First-principles data

Task: estimate the HSE06 result for TaCsS3 (#33).
Answer: calculated VBM–CBM gap 1.1 eV

Q: What does PBE give for IrLaGe (#129)?
A: The volumetric mass density is 10.02 g/cc, the formation energy with respect to competing phases is 38 meV/atom, the cohesive energy of the solid is 5.89 eV atom⁻¹ and the DOS at the Fermi level is 0.51 per eV per atom.

Task: estimate the r2SCAN result for Co4Ti3Si3 (#156).
Answer: magnetization M 0.0 μB per atom

Task: estimate the r2SCAN+rVV10 result for Cs7Tl2Bi3Sb6 (R3m).
Answer: ΔHf -0.5 eV atom⁻¹